| compound | symmetry | method | theoretical band gap [eV] |
|---|---|---|---|
| CaLuS₂ | No. 194 | LDA (VWN) | 0.00 |